Calculated properties

DFT (r2SCAN) predicts that Y2CuSe (Cmcm) has a resistivity times mean free path along worst axis of 56.5 ×10⁻¹⁶ Ω m².
DFT (r2SCAN) gives NiPt4Cu4 (I4/mmm) a mean Bader charge (Ni) of 0.36 e, a mean Bader charge (Pt) of -0.38 e and a mean Bader charge (Cu) of 0.29 e.
DFT (r2SCAN) predicts that ZnMn4Se8 (F-43m) has an elastic constant (C11) of 70.8 GPa, an elastic constant (C12) of 40.7 GPa and an elastic constant (C44) of 31.4 GPa.
DFT (r2SCAN) gives La2Pd3Si (Fmmm) a colour CIELAB (L*) of 74, a colour CIELAB (a*) of 7, a colour CIELAB (b*) of 0.00 and a colour CIELAB (C*) of 7.
DFT (r2SCAN) gives Nb4Cr3Ru (Pmmm) a formation energy of 0.00 eV/atom.
DFT (r2SCAN) predicts that La8Zn2Si (C2/m) has a plasma frequency of 2.16 eV, a rms Fermi velocity of 2.38 ×10⁵ m/s, a resistivity times mean free path of 27.9 ×10⁻¹⁶ Ω m², a lowest plasma frequency of 1.91 eV, a highest plasma frequency of 2.46 eV and a resistivity times mean free path along best axis of 23.8 ×10⁻¹⁶ Ω m².
r2SCAN+rVV10 shifted to the HSE06 gap gives CsTbSe4 (P4/nbm) a refractive index at long wavelengths of 2.57, an electronic permittivity of 6.58, a refractive index at 589 nm of 2.84, a birefringence at long wavelengths of 0.486, a birefringence at 589 nm of 0.682 and an onset of direct absorption at 1 per μm of 2.41 eV.
DFT (r2SCAN) gives LaIr2GaGe (P4/nmm) a resistivity times mean free path along worst axis of 20.9 ×10⁻¹⁶ Ω m².
DFT (r2SCAN) predicts that W2Cr3Fe (R-3m) has an elastic constant (C11) of 421 GPa, an elastic constant (C12) of 229 GPa, an elastic constant (C13) of 184 GPa, an elastic constant (C33) of 440 GPa, an elastic constant (C44) of 99.5 GPa and an elastic constant (C14) of 16.0 GPa.
hybrid DFT (HSE06) gives ScCrTaO6 (P42nm) a calculated least direct gap of 1.72 eV and a calculated band gap with spin-orbit coupling of 1.72 eV.
DFT (r2SCAN) predicts that Pt3In2Sb (Cmcm) has an electrons per atom (filled shells, Sb 5s) of 1.6, a band centre from the Fermi level (filled shells, Sb 5s) of -9.98 eV, an electrons per atom (filled shells, Sb 5p) of 3.1 and a band centre from the Fermi level (filled shells, Sb 5p) of -4.28 eV.
In the lab, CdSnAs2 (I-42d) shows a transverse speed of sound of 2.06 km/s and a Debye temperature of 234 K (from lattice thermal conductivity and specific heat near 4 K). r2SCAN+rVV10 gives chalcopyrite CdSnAs2 (I-42d) a bulk over shear modulus of 2.28, a longitudinal sound speed of 4.02 km/s, a transverse sound speed of 2.12 km/s, a mean sound speed of 2.37 km/s, a Debye temperature of 232 K and a minimum lattice thermal conductivity of 0.50 W/(m K).
DFT (r2SCAN) gives La3Ni4P4O2 (I4/mmm) a quadrupole coupling size (O) of 0.847 MHz and a highest NQR line (O) of 0.254 MHz.
DFT (r2SCAN) predicts that WFePt2 (P4/mmm) has a nearest neighbours (Fe–Pt) of 2.73 Å and a nearest neighbours (W–W) of 2.73 Å.
r2SCAN+rVV10 predicts that BiN2F5 (Immm) has a nearest neighbours (N–N) of 1.09 Å and a nearest neighbours (Bi–F) of 1.96 Å.
r2SCAN+rVV10 predicts that RbK2PaS4 (P2/m) has a mean electron effective mass of 9.10 m_e.